Computed values

Crystal & Case & Theory & Remark & Result \\
\hline
N on O's site in amorphous In-Ga-Zn oxide (In:Ga:Zn = 2:1:3) & at an O site originally bonded to Ga at 1.86 Å, Zn at 1.99 Å, Zn at 2.07 Å, In at 2.24 Å & DD-PBE0 & a learned potential made the glass; not checked against measurements, and a related check on crystals missed; one site in one model & (+/−) level's depth below the conduction band minimum 1.56 eV; (+/−) level relative to the valence band maximum 1.47 eV \\
nitrogen incorporated in place of oxygen in a low-density amorphous InGaZnO₄ network (mass density 4.75 g/cm³) & O site with Ga–O = 1.84 Å and In–O = 2.04, 2.11 Å before defect formation & hybrid DFT (HSE06) & a learned potential made the glass; not checked against measurements, and a related check on crystals missed; a single hole may be bound too weakly; one site in one model & (+/0) level's depth below the conduction band minimum 1.58 eV; (0/−) level's depth below the conduction band minimum 0.70 eV; (+/0) level relative to the valence band maximum 0.94 eV; (0/−) level relative to the valence band maximum 1.82 eV \\
substitutional N on the O site in amorphous In-Ga-O (In:Ga = 1:5) & O site originally coordinated by three Ga atoms at 1.84, 1.90 and 1.98 Å & HISS & a learned potential made the glass; not checked against measurements, and a related check on crystals missed; a single hole may be bound too weakly; one site in one model; includes a lasting rearrangement of the glass & (0/−) level's depth below the conduction band minimum 1.35 eV; (0/−) level relative to the valence band maximum 2.84 eV \\
N on O's site in amorphous Ga-Zn oxide (Ga:Zn = 2:1) & at an O site originally bonded to Ga at 1.87 Å, Ga at 1.90 Å, Ga at 1.94 Å & HISS & a learned potential made the glass; not checked against measurements, and a related check on crystals missed; one site in one model & (+/−) level's depth below the conduction band minimum 2.23 eV; (+/−) level relative to the valence band maximum 2.01 eV \\
substitutional Cl on the O site in amorphous Ga-Zn-O (Ga:Zn = 1:1) & site: O, original bonds: O–Ga 1.83 Å, O–Ga 1.84 Å, O–Zn 1.98 Å & hybrid DFT (HSE06) & a learned potential made the glass; not checked against measurements; one site in one model; the ion has left its site, so it's more like an interstitial near a neutral vacancy & (+/−) level's depth below the conduction band minimum 0.07 eV \\
substitutional N on the O site in amorphous In-Zn-O (In:Zn = 5:1) & site: O, original bonds: O–Zn 1.87 Å, O–Zn 1.91 Å, O–In 2.03 Å & DFT (r2SCAN) & a learned potential made the glass; not checked against measurements, and a related check on crystals missed; a single hole may be bound too weakly; one site in one model; in a larger cell the conduction band may take its electrons & (0/−) level's depth below the conduction band minimum -0.32 eV; (0/−) level relative to the valence band maximum 1.34 eV \\
interstitial O in non-crystalline In-Ga oxide of metal ratio In:Ga = 2:1 & at a site where it rests at charge 0 as a peroxide ion, with O bonded to In at 2.18 Å, In at 2.23 Å, In at 2.26 Å, and O bonded to In at 2.17 Å, In at 2.43 Å, In at 2.56 Å & DFT (r2SCAN) & a learned potential made the glass; not checked against measurements, and a related check on crystals missed; a single hole may be bound too weakly; one site in one model & (0/−) level's depth below the conduction band minimum 0.34 eV; (−/2−) level's depth below the conduction band minimum 0.91 eV; (0/−) level relative to the valence band maximum 1.21 eV; (−/2−) level relative to the valence band maximum 0.64 eV \\
substitutional N on the O site in amorphous In-Zn-O (In:Zn = 2:1) & O site originally coordinated by three In atoms at 2.05, 2.11 and 2.13 Å & HSE06 (relaxed in HSE06) & a learned potential made the glass; not checked against measurements, and a related check on crystals missed; the RPA puts such levels lower in energy; one site in one model & (+/−) level's depth below the conduction band minimum 0.55 eV \\